Compound, System, Theory, Remark, Segregation energy from a substitutional site in bulk Cu (negative if bound) (most stable site) [eV]
Ag segregant at the Σ11 (113)[1-10] STGB in fcc Cu, one impurity atom per 0.85 nm², DFT (r2SCAN), this method missed its lab check, -0.25